First-principles data

We ran DFT-r2SCAN on Os4La7C9 [No. 12] and found that its mean Bader basin volume (La) is 21.8 Å³, its mean Bader basin volume (Os) is 23.8 Å³ and its mean Bader basin volume (C) is 13.1 Å³.

When Sn2Ir2RhMgY3 [No. 38] is calculated with DFT-r2SCAN, the nearest neighbours (Rh–Sn) is 2.71 Å, the nearest neighbours (Mg–Rh) is 2.77 Å, the nearest neighbours (Mg–Ir) is 2.80 Å, the nearest neighbours (Y–Rh) is 2.93 Å and the nearest neighbours (Y–Ir) is 2.95 Å.